First-principles data

RPBE + harmonic transition-state theory on rescaled rev-vdW-DF2 geometries and vibrations gives outward F diffusion at TiSi(210) (Si/Ti termination) (axes b < c < a, the most weakly bound atom of an adsorbed layer of 5.1 F atoms/nm² (5 per cell), with the others left on the surface, from its most stable site up to 2.15 Å deep to that on the surface) (remark: not checked against measurements) a log₁₀ rate constant (s⁻¹) at 200 °C of 9.3, a log₁₀ rate constant (s⁻¹) at 300 °C of 9.9 and a log₁₀ rate constant (s⁻¹) at 400 °C of 10.3.

RPBE-D3//r²SCAN+rVV10 gives adsorbed HCOOH on an unsupported WS2 monolayer (intact molecule, surface coverage 0.72 nm^-2) (remark: not checked against measurements) an Ead (negative values indicate attraction to the surface) of -0.24 eV.

harmonic transition-state theory on rev-vdW-DF2 gives the reaction Ti(N(CH3)2)2Cl* → Ti(N(CH3)2)2* + Cl* on Si/Ti-terminated C54-TiSi2(131) (axes a < b < c) (remark: this method missed its lab check on barriers; the barrier may be too low, as DFT didn't follow the whole path) a log₁₀ of the forward rate constant kf (s⁻¹) at 200 °C of 4.1, a log₁₀ of the forward rate constant kf (s⁻¹) at 300 °C of 5.8, a log₁₀ of the forward rate constant kf (s⁻¹) at 400 °C of 6.9 and a log10 of the backward rate constant in site⁻¹ s⁻¹ at 300 °C and unit coverages of 4.7.

HSE06 band edges on the r²SCAN+rVV10 line-up gives a slab of hexagonal wurtzite Al0.86B0.14N(0001) in contact on both sides with the (0001) surface of short-circuited ruthenium electrodes (single-domain film 8 cation planes thick, less abundant cation ordered in zigzag chains, hexagonal close-packed ruthenium strained to match the film) (remark: this method missed its lab check; an interface reacted) an n-type Schottky barrier with polarisation pointing away from the interface of 3.04 eV, a conduction-band offset from the electrode Fermi level (P toward the interface) of 3.68 eV, a hole barrier Φh at the interface with negative bound polarization charge of 2.91 eV and a depth of the valence-band maximum below the electrode Fermi level (P toward the interface) of 2.26 eV.